Computed values

## Hf2Ti3N4 [P-3m1, trigonal], (10-12) face
r2SCAN+rVV10 results
surface formation energy: 2.37 J m-2

## Na2CuAs [Cmcm]
DFT (PBEsol) results
cell volume per atom: 20.5 A^3/atom